First-principles data

DFT-HSE06 predicts that a sheet of HMnCl3 (P-1) (1 layer) (remark: not the ground state) has an ionization potential of 7.38 eV.
DFT-r2SCAN predicts that a (101) slab of Y2Ti2O5S2 (I4/mmm, no. 139) (d_slab = 11.1 Å) has an ionization potential of 4.99 eV.
DFT-PBEsol predicts that a (110)-oriented film of CuGaTe2 (t ≈ 8 Å, outermost Te atoms replaced with S) has an ionization potential of 5.04 eV.
r2SCAN+D3(BJ)-ATM gives the (100) surface of BaNb2O6 (Pbam) (9.1 Å film) an ionization potential of 6.14 eV.